Computed values

We ran DFT (r2SCAN) on a small hole polaron in hexagonal WSi2 in P6222 (remark: no self-trapped carrier was found) and found that its trapping energy is 0.00 eV.
We ran DFT (r2SCAN) on the (110) surface of TaNi2 in I4/mmm (ending in TaNi2 over TaNi2) and found that its tensile surface stress averaged over directions is 3.1 N/m.